crystal & symmetry & case & method & remark & result & experiment \\
\hline
ZnO doped to 10^18.1 cm⁻³ with lithium, grown at 1000 °C in 10^0 bar of hydrogen with the anion chemical potential a fraction 0.9 of the way from the anion-poor to the anion-rich limit, and subsequently annealed at 900 °C & - & - & our DFT code (r2SCAN) & hydrogen from H2 or its compound with the anion, whichever gives it the lower chemical potential; an upper limit & log₁₀ of the concentration of compensating charges in cm⁻³ 12 & - \\
barium disilicide (BaSi$_{2}$) & Cmmm & - & DFT (PBE) & - & ρ 4.21 g cm⁻³; energy relative to competing phases 35 meV per atom; cohesive energy 4.01 eV atom⁻¹; total density of states (TDOS) at E$_{F}$ 0.59 per eV per atom & BaSi2 (orthorhombic BaSi2 type, Pnma): density = 3.54 g/cm³ \\
Ni$_{3}$GaBi$_{2}$(01-18) & R-3m & NM calculation & DFT (r2SCAN) & - & WF 4.3 eV & - \\
LaPdAl$_{2}$(010) & Cmcm & - & RPBE & on (010), with the saddle 0.59 eV below the gas & E$_{a}$(N$_{2}$(g) dissociative adsorption, RPBE) 0.00 eV & - \\
CdGaI3 & R-3 & (0001) surface & r2SCAN+rVV10 & - & ionization potential (IP) 5.8 eV & - \\
TlHf2TiS6 & P-62m & - & DFT (r2SCAN) & - & ρ 5.47 g cm⁻³; cohesive energy 5.27 eV atom⁻¹; total density of states (TDOS) at E$_{F}$ 0.44 per eV per atom & - \\
Ba$_{2}$Pt$_{2}$Ag & Cmce & - & DFT (r2SCAN) & - & volume 26 Å^3/atom & - \\
Hg4SF6 & Fd-3m & - & DFT (r2SCAN) & - & volume 17 Å^3/atom & - \\
LaRu$_{3}$B$_{2}$(10-10) & P6/mmm & - & DFT (PBE) & - & WF 2.6 eV & - \\
MgTiO2 & P63/mmc & - & DFT (r2SCAN) & - & calculated minimum direct energy gap 1.53 eV & - \\
SiO2: α-quartz with 1 B, 2 O and 1 H added, structure 8631cf & - & - & our DFT code (PBEsol) & - & energy change from the start -13.07 eV & - \\
B2 ScAu(211) & - & - & DFT (r2SCAN) & - & WF 3.5 eV & - \\
Sc2O2Se & P-3m1 & - & DFT (PBEsol) & - & volume 14 Å^3/atom & - \\
NiSnGe & R-3m & - & DFT (r2SCAN) & - & ΔH$_{f}$ -0.1 eV atom⁻¹ & - \\
magnesium-doped Cu$_{2}$O with a dopant concentration of 10^17.5 cm⁻³, grown at 1100 °C and anion share 0.8 & - & - & VASP (PBEsol with hybrid band edges) & - & log₁₀ of the concentration of compensating charges in cm⁻³ 19.76 & - \\
LiI·H$_{2}$O & Cmcm & - & DFT (r2SCAN) & - & ρ 3.25 g cm⁻³; energy relative to competing phases 1 meV per atom; cohesive energy 3.29 eV atom⁻¹ & LiI(H2O) (phase not stated): density = 3.13 g/cm³ \\
RhIrP & F-43m & - & DFT (r2SCAN) & - & calculated band-gap energy 0.0 eV & - \\
LaIrInSnGe & P4/nmm & - & DFT (r2SCAN) & - & total magnetic moment per atom 0.0 μB/atom & - \\
Tl$_{5}$OBr$_{3}$ & I4/mcm & - & r2SCAN+rVV10 & - & volume 31 Å^3/atom & - \\
HfZr$_{2}$(20-1) & Cm & - & DFT (r2SCAN) & - & surface energy σ 2.1 J/m2 & - \\
SiH3(NCC(F)(F)F), 200 °C & - & - & B3LYP-D3(BJ) & - & E$_{TS}$ on oxide 0.69 eV; ΔE$_{r}$ on the oxide surface -0.66 eV & - \\
Br|Ge1Si2|H with 24×10¹² electrons per cm² & - & - & our DFT code (LDA, rigid bands) & - & energy-gap Stark shift 95 meV; gate electrode voltage 0.971 V; capacitive equivalent thickness 1.43 nm & - \\
K$_{4}$Pt$_{2}$B & I4/mmm & - & DFT (r2SCAN) & - & ρ 3.17 g cm⁻³; cohesive energy 3.19 eV atom⁻¹; total density of states (TDOS) at E$_{F}$ 0.40 per eV per atom & - \\
Al2O3: the α-Al2O3(0001) surface with 2 Cl and 2 H added, and 1 O removed, structure 5be024 & - & - & DFT (r2SCAN) & - & energy change from the start -1.06 eV & - \\
Si: silicon with 2 Cu and 1 H added, and 1 Si removed, in charge state +1, structure d64868 & - & - & our DFT code (PBEsol) & - & energy change from the start -0.49 eV & - \\
LuNi2Si2 & I4/mmm & - & DFT (r2SCAN) & - & ΔH$_{f}$ -0.8 eV atom⁻¹ & - \\
Ca$_{4}$P$_{6}$N$_{12}$S & I-43m & - & DFT (r2SCAN) & - & volume 14 Å^3/atom & - \\
ZnTe, doped with 10^19.86 cm⁻³ P, grown at 1000 °C with anion share 0.5 & - & - & our DFT code (r2SCAN) & - & log₁₀ of the hole density in cm⁻³ 19.86; log₁₀ of the concentration of compensating charges in cm⁻³ 14.05; common logarithm of the solubility per cubic centimeter 20.16; chemical-potential supersaturation -0.171 eV & - \\
Hf$_{2}$CuSb$_{3}$ & P-4m2 & - & DFT (r2SCAN) & - & ρ 10.02 g cm⁻³; energy relative to competing phases 53 meV per atom; cohesive energy 4.44 eV atom⁻¹; total density of states (TDOS) at E$_{F}$ 0.49 per eV per atom & - \\
CaScPd$_{2}$(111) & Fm-3m & - & DFT (PBE) & - & surface energy σ 1.0 J/m2 & - \\
NbGa2 & I41/amd & - & DFT (r2SCAN) & - & ρ 7.99 g cm⁻³; energy relative to competing phases 39 meV per atom; cohesive energy 4.38 eV atom⁻¹; total density of states (TDOS) at E$_{F}$ 0.34 per eV per atom & - \\
Y$_{2}$B$_{2}$Cl & P-6m2 & - & DFT (r2SCAN) & - & ρ 4.97 g cm⁻³; energy relative to competing phases 45 meV per atom; cohesive energy 5.48 eV atom⁻¹; total density of states (TDOS) at E$_{F}$ 0.28 per eV per atom & - \\